Computed values

formula & space group & method & remark & energy of mixing from HgZn3Te4 and HgCd3Te4 in the Pmm2 structure [meV/atom] \\
\hline
ordered Hg0.25Zn0.25Cd0.5Te & Pmm2 & r²SCAN-L & doubtful: it includes the strain energy of another functional's geometry & 4.785 \\